DFT results

cerussite (PbCO3) [Pnma], fluorine dopant on an oxygen site, crystallographic site 8d, x/a = 0.09, y/b = 0.04, z/c = 0.82 by HSE06 hybrid DFT → (+1/-1) defect level above the top of the valence band 3.37 eV, (+1/-1) defect level below the bottom of the conduction band 1.26 eV
Sn2OCN2 [Pccn], vacant oxygen site by DD-RSH-CAM (remark: further charges may be stable) → (+2/+1) defect level above the top of the valence band 0.62 eV, (+2/+1) defect level below the bottom of the conduction band 1.86 eV, (+1/0) defect level above the top of the valence band 0.89 eV, donor ionization energy (+1/0) 1.58 eV
PtLa2BaO5 [P4/mbm], antisite lanthanum on the barium sublattice by r²SCAN with HSE06 band edges → (+1/0) defect level above the top of the valence band 2.83 eV, donor ionization energy (+1/0) 0.84 eV
CuMgP [Pnma], antisite copper on the magnesium sublattice by r²SCAN with HSE06 band edges → acceptor ionization energy (0/-1) 0.01 eV, (0/-1) defect level below the bottom of the conduction band 0.48 eV
AlHg2AgS4 [I-42m], lanthanum dopant on a mercury site by HSE06 hybrid DFT → (+1/0) defect level above the top of the valence band 1.57 eV, donor ionization energy (+1/0) 0.00 eV
Ca2ScSbO6 [P21/c], Sb vacancy by r²SCAN with HSE06 band edges (remark: further charges may be stable) → (+3/-1) defect level above the top of the valence band 1.91 eV, (+3/-1) defect level below the bottom of the conduction band 3.88 eV, (-1/-4) defect level above the top of the valence band 2.43 eV, (-1/-4) defect level below the bottom of the conduction band 3.35 eV, (-4/-5) defect level above the top of the valence band 2.53 eV, (-4/-5) defect level below the bottom of the conduction band 3.25 eV
quartz (SiO2) [P3221], pair made of a magnesium dopant on a silicon site and an aluminum dopant on a silicon site by HSE06 hybrid DFT → (-1/-2) defect level above the top of the valence band 3.36 eV, (-1/-2) defect level below the bottom of the conduction band 4.42 eV
NASICON-type BaZr4P6O24, vacant oxygen site, Wyckoff position 18f (-0.02, 0.18, 0.8) by DD-RSH-CAM → (+2/0) defect level above the top of the valence band 4.56 eV, (+2/0) defect level below the bottom of the conduction band 4.48 eV, acceptor ionization energy (0/-1) 7.30 eV, (0/-1) defect level below the bottom of the conduction band 1.74 eV